First-principles data

## bare Mo(110), reaction MoCl5 → MoCl4* + Cl* at a full inhibitor layer of butanal (bound by butanal → C4H7O* + ½ H2; 5.9 per nm²), less one molecule per cell,, 1.54 nm² cell, gas at 10 Pa
transition-state theory on rev-vdW-DF2//r²SCAN+rVV10 results
remark: not checked against measurements; each molecule is taken to wait as the bound ion; from a constrained structure, not a true saddle; other bonds change too; the inhibitors move aside, over an unknown barrier; the top may be a constrained point on the way into the layer; with estimated vibrations
base-10 logarithm of the reverse rate coefficient in s⁻¹ at 400 °C: -1.6

## pristine TiN(100), reaction IiPr → C9H15N2* + H* (by C-H scission, on the surface's metal atoms; IiPr = 1,3-diisopropylimidazol-2-ylidene), 1.16 nm² cell, gas at 10 Pa
transition-state theory on optB88-vdW//r²SCAN+rVV10 results
remark: r2SCAN+rVV10 missed its lab check on sticking probabilities
base-10 logarithm of the reverse rate coefficient in s⁻¹ at 250 °C: -0.2
base-10 logarithm of the reactive sticking coefficient, 250 °C: -4.2

## amorphous SiO2 with 4.1 OH/nm², reaction OH* + phenol → OPh* + H2O, 1.45 nm² cell, gas at 10 Pa
transition-state theory on r²SCAN+rVV10 results
remark: this method missed its lab check on sticking probabilities; one patch of a glass that a learned potential made; the slab has a lower form
base-10 logarithm of the reverse rate coefficient in s⁻¹ at 250 °C: 2.9
base-10 logarithm of the reactive sticking coefficient, 250 °C: -8.5

## amorphous HfO2 with 6.7 OH/nm², reaction MoCl5 → MoCl4* + Cl* at a full inhibitor layer of bis(dimethylamino)dimethylsilane (bound by SiMe2(NMe2)2 + H* → SiC4H12N* + C2H7N; 1.7 per nm²), 1.19 nm² cell, gas at 10 Pa
transition-state theory on rev-vdW-DF2//r²SCAN+rVV10 results
remark: not checked against measurements; a higher saddle may lie on the way; a surface atom is drawn up, over an unknown barrier; an unconfirmed saddle; one patch of a glass that a learned potential made; with estimated vibrations
base-10 logarithm of the reverse rate coefficient in s⁻¹ at 400 °C: -0.1

## amorphous Al2O3 with 7.2 OH/nm², reaction [C6H5S]* + MoCl5 → Cl* + [C6H5S]MoCl4 at a full inhibitor layer of benzenethiol (bound by PhSH + OH* → C6H5S* + H2O; 2.7 per nm²), 1.11 nm² cell, gas at 10 Pa
transition-state theory on optB88-vdW//r²SCAN+rVV10 results
remark: not checked against measurements; a higher saddle may lie on the way; a lower path may exist; from a constrained structure, not a true saddle; in the adsorbed product the ligand only bridges to the surface; one patch of a glass that a learned potential made; the slab has a lower form; the top may be a constrained point on the way into the layer; with estimated vibrations
base-10 logarithm of the reverse rate coefficient in s⁻¹ at 400 °C: 6.9

## bare tungsten(110), reaction Hf(NMe2)4 → C8H23HfN4* + H* (by C-H scission; Hf(NMe2)4 = tetrakis(dimethylamido)hafnium) at a full inhibitor layer of ethanol (bound by EtOH → C2H5O* + ½ H2; 6.7 per nm²), 1.48 nm² cell, gas at 10 Pa
transition-state theory on r²SCAN+rVV10 results
remark: not checked against measurements; a product has no bond to the surface, and might desorb; an unconfirmed saddle; the inhibitors move aside, over an unknown barrier; with estimated vibrations
base-10 logarithm of the reverse rate coefficient in s⁻¹ at 250 °C: 2.0

## bare ruthenium(0001), reaction RuO4 → RuO3* + O* at a full inhibitor layer of ethanol (bound by EtOH → C2H5O* + ½ H2; 5.7 per nm²), less one molecule per cell,, 1.57 nm² cell, gas at 10 Pa
transition-state theory on r²SCAN+rVV10 results
remark: not checked against measurements; an unconfirmed saddle; other bonds change too; the inhibitors move aside, over an unknown barrier; with estimated vibrations
base-10 logarithm of the reverse rate coefficient in s⁻¹ at 250 °C: 8.9
base-10 logarithm of the reactive sticking coefficient, 250 °C: 0.0

## amorphous Si3N4 with 4.3×10¹⁴ cm⁻² NH2 and 4.3×10¹⁴ cm⁻² NH, reaction [C5HF6O2]* + RuO4 → [C5HF6O2]O2RuO2* at a full inhibitor layer of hexafluoroacetylacetone (enol) (bound by Hhfac + NH2* → C5HO2F6* + NH3; 1.7 per nm²), 1.16 nm² cell, gas at 10 Pa
transition-state theory on optB88-vdW//r²SCAN+rVV10 results
remark: not checked against measurements; its edge-sharing tetrahedra may be unusually reactive; its electronic state is in doubt; one patch of a glass that a learned potential made; the slab has a lower form; with estimated vibrations
base-10 logarithm of the reverse rate coefficient in s⁻¹ at 250 °C: 4.2